DFT results

r²SCAN-L gives a neutral Hf vacancy (site 1 of 3) in Hf₂Se₃ (R-3) (Se-rich environment, 30 atoms per supercell) (remark: doubtful: it includes the strain energy of another functional's geometry) a ΔEf of -3.32 eV. r²SCAN gives a neutral Rh vacancy in Ga₃RhSr (I4mm) (periodic cell with 25 atoms) an average outward movement of the atoms coordinating the defect site of -0.033 angstrom and a maximum host-atom displacement of 0.355 angstrom. GGA-PBEsol gives Pb₆S₅ (C2/m) (remark: without LO-TO splitting) a highest-frequency Γ mode without LO–TO splitting of 229 1/cm. BEEF-vdW gives the InPt₂Sc₂ (101) surface (P4/mbm) (d_slab = 12.1 Å) (remark: doubtful) a DOS near EF (about ±0.2 eV) of 0.707 states/eV per atom. r²SCAN predicts that TiF (R-3m) has a theoretical band gap of 0.00 eV. r²SCAN predicts that a neutral C antisite on the Si site (site 1 of 2) in C₅NbSi₂Ti₂ (P3m1) (periodic cell with 30 atoms) has a DOS near EF (about ±0.4 eV) of 0.274 states/eV per atom. r²SCAN+SOC gives the Ir₂MgSc₃ (110) surface (P4/mmm) (d_slab = 4.4 Å) (remark: doubtful: it includes the strain energy of another functional's geometry) a specific surface energy of 1.37 J m⁻². r²SCAN predicts that Ni substituting for Cu (7-fold site) in SrCuBi (R3m) (1 in 8) has a substitution energy of 0.30 eV.